Calculations on a neutral N monovacancy (V_{N}) (site 1 of 4) in GaAl5N4P2 in P3m1, no. 156 (36-atom cell, from the pure elements) with PBEsol yield a formation energy of 4.9 eV.
Calculations on an isolated sheet of CaS2C2O6F6 in R-3, no. 148 (1 layer) with SevenNet-0+D3(BJ) (machine-learned potential) yield a formation energy of -1.7 eV per atom.
With HISS+SOC, we obtain for the PbGe2F6 (010) surface in C2/m, no. 12 (10.4 Å film) (remark: doubtful: it includes the strain energy of another functional's geometry) a surface energy of 0.0 J/m².
With r2SCAN, we obtain for a neutral Mo-on-Se antisite (Mo_{Se}) (site 2 of 7) in TiMo3Se7Te in P1, no. 1 (24-atom cell, from the pure elements) (remark: doubtful: it includes the strain energy of another functional's geometry) a formation energy of 3.8 eV.
With PET-OMAD-S (machine-learned potential), we obtain for the beta-silyl rubidium (100) surface (13.8 Å film) a surface energy of 0.2 J/m².
With HSE06, we obtain for Fe4Co5Al3 in Imm2 a magnetic moment of 1.5 μB per atom.
With r2SCAN, we obtain for a neutral Zn-on-Ga antisite (Zn_{Ga}) in MgAg3ZnGa in P21/m, no. 11 (36-atom cell, from the pure elements) a formation energy of 0.0 eV.
With PBEsol, we obtain for the UPS (100) surface in P4/nmm, no. 129 (3.7 Å film) a work function of 4.4 eV.
Calculations on a Pd-for-Hf substitution (Pd_{Hf}) in dihafnium silicide in I4/mcm, no. 140 (1 in 16) with r2SCAN yield a density of states within about 0.4 eV of the Fermi level of 0.526 states/eV per atom.
Calculations on Ba2AgZn4Al3 in P-4m2, no. 115 with SOGGA11 yield a density of states within about 0.4 eV of the Fermi level of 0.529 states/eV per atom.
With HSE03, we obtain for a film with its surfaces parallel to the (111) planes of EuPd3 (about 7 Å thick) a work function of 3.6 eV.
Calculations on a neutral Sb monovacancy (V_{Sb}) (5-fold site) in Sr2Rh4BiSb3 in C222, no. 21 (30-atom cell, from the pure elements) with r2SCAN+SOC (remark: doubtful: it includes the strain energy of another functional's geometry) yield a formation energy of 3.4 eV.
Calculations on Mg2CdHgSe4 in Cm, no. 8 with OFR2 yield an electron effective mass of 0.13 electron masses.
With MACE-MPA-0 (machine-learned potential), we obtain for a neutral Hf-on-Pt antisite (Hf_{Pt}) in Hf6PtSn in Pm-3, no. 200 (32-atom cell, from the pure elements) a formation energy of 2.7 eV.
With r2SCAN+rVV10, we obtain for a neutral Sr monovacancy (V_{Sr}) in SrMnSn in P4/nmm, no. 129 (24-atom cell) (remark: doubtful) a net spin moment of the cell of 0.117 μB and a largest spin moment on one atom of 4.341 μB.
With PBEsol, we obtain for the (110) surface of Pd8Ag in I4/mmm (11.7 Å film) a work function of 5.2 eV.
With HSE06, we obtain for the iridium(IV) fluoride (010) surface in Fdd2, no. 43 (9.5 Å film) a surface energy of 0.7 J/m².
With SevenNet-0 (machine-learned potential), we obtain for a Zn-for-Pt substitution (Zn_{Pt}) in NbPtSi in Pnma, no. 62 (1 in 8) a substitution energy of 1.4 eV.
Calculations on a neutral H interstitial defect (H_{i}) in MnNiCl6 in P-31m, no. 162 (24-atom cell, from the pure elements) with LDA (remark: doubtful: it includes the strain energy of another functional's geometry) yield a formation energy of -0.1 eV.
Calculations on Sc8AlInSe2S4 in C2/m with vdW-DF3-opt2 yield a density of states within about 0.4 eV of the Fermi level of 0.487 states/eV per atom.
With v2-sregTM, we obtain for the ordered Ta0.375Nb0.625 (110) surface in P4/mmm, no. 123 (11.6 Å film) a work function of 4.7 eV.
With r2SCAN+rVV10, we obtain for H2MnSeO5 in C2/c (remark: not the ground state) a theoretical widest gap near the Fermi level of 1.687 eV and a theoretical gap between filled and empty levels of 1.687 eV.
With HSEsol, we obtain for the (110) surface of YPtPdIn in F-43m (11.8 Å film) a theoretical band gap of 0.0 eV.
With r2SCAN, we obtain for the (10-10) surface of Sc6ZnBi2 in P-62m (20.2 Å film) a surface energy of 1.0 J/m².
Calculations on the Ga2SeTe2 (010) surface in Cc, no. 9 (7.0 Å film) with HSE06 yield an electron affinity of 3.7 eV.
With HSE06, we obtain for an Y-for-vanadium substitution (Y_{V}) in gurimite (barium orthovanadate) (1 in 4) a lattice constant c of 21.23 Å, a mean distance from the doped site to its 4 nearest neighbours of 2.142 Å and a change in volume per atom of 4.236 %.
With BEEF-vdW, we obtain for a neutral Au monovacancy (V_{Au}) (5-fold site) in Ca3Au4Zn7 in P-1, no. 2 (28-atom cell, from the pure elements) (remark: doubtful: it includes the strain energy of another functional's geometry) a formation energy of 1.6 eV.
Calculations on TiSn2S6 in R-3, no. 148 with rev-vdW-DF2 yield a volume of 22 Å³ per atom.
Calculations on chalcopyrite silver thioaluminate with PET-OMat-S (machine-learned potential) yield a formation energy of -0.8 eV per atom.
With PET-OMat-S (machine-learned potential), we obtain for a Pd-for-Ga substitution (Pd_{Ga}) in Ga2Se2Te in I41md, no. 109 (1 in 12) a substitution energy of 2.0 eV.
With r2SCAN, we obtain for RbKSe5 in Cm, no. 8 a lattice constant a of 10.81 Å, a lattice constant b of 8.453 Å and a lattice constant c of 5.184 Å.
With LDA, we obtain for Co substituting for Pt in Sr5PtAg2 in P-1 (1 in 4) a density of states within about 0.4 eV of the Fermi level of 0.696 states/eV per atom.